Calculated properties

crystal  space group  case  functional  remark  result
TaN  P-6m2, #187  vacancy-mediated migration of aluminum, on the N sublattice, in a pair with one N vacancy  r²SCAN  not checked against measurements; an upper bound; activation energies built on it missed their lab check  barrier to migration parallel to the (001) plane 4.19 eV; Em (3D), upper bound 5.77 eV; highest saddle-point energy for solute jumps, relative to the most stable solute–vacancy pair 1.18 eV
an interstitial O2 molecule in amorphous InGaZnO4 (cooled at 270 K/ps)  -  at a site beside a void where it rests at charge 0 as a triplet O2 molecule, with O bonded to In at 2.60 Å, and O bonded to Zn at 2.37 Å, Fermi level at the conduction band minimum, against O2 gas  HSE  a learned potential made the glass; not checked against measurements, and a related check on crystals missed; without dispersion; one site in one model  ΔEf (charge 0) 1.43 eV; ΔEf (charge -1) 0.39 eV; ΔEf (charge -2) -0.19 eV
clean Ge(001) 2×1  -  reaction SiH3CH3(g) → SiH2CH3* + H* (dissociative adsorption; SiH2CH3 goes to the Sn atom and H to the Ge atom) at neighbouring atoms of two dimers in one row (bare Ge and bare Sn), slab model with a 2.56 nm² lateral cell  HSE06-D3(BJ)//r²SCAN+rVV10  r2SCAN+rVV10 missed its lab check on barriers  transition-state energy relative to the adsorbed state 0.93 eV; apparent activation energy (TS relative to the separated reactants) 0.30 eV; backward reaction barrier 1.41 eV; maximum uphill energy along the reaction pathway, from any state to any later one 0.93 eV
amorphous GeO2 network  -  reaction Ge-O + HF → Ge-F + H-O of one molecule with one Ge-O bond, minimum from a search over such bonds  r²SCAN on r²SCAN+rVV10 geometries  barely checked against measurements; a learned potential made the glass; probably about 0.2 eV too low, to judge by coupled cluster on molecules; the attacked bond doesn't fully break  energy of the transition state with respect to the separated reactants (free molecule and glass) -0.10 eV